Computed values

Task: estimate the DFT (PBEsol) result for hexagonal Ag2Sr (P6/mmm, #191).
Answer: D(E) averaged from about 0.2 eV below to about 0.2 eV above E_F 0.371 states/eV per atom, average band velocity magnitude at E_F 7.380 10⁵ m/s, Hill shear modulus 18.29 GPa, VRH Young's modulus 48.29 GPa, C11 89.49 GPa and C12 56.36 GPa

Task: estimate the DFT (PBEsol) result for rhombohedral ULiO3 (R-3c, #167).
Answer: C44 71.38 GPa, polycrystalline Poisson's ratio ν (Hill average) 0.302, polycrystalline P-wave velocity 5.146 km/s, aggregate shear-wave velocity V_S 2.742 km/s and elastic-constant Debye temperature T_D 390.9 K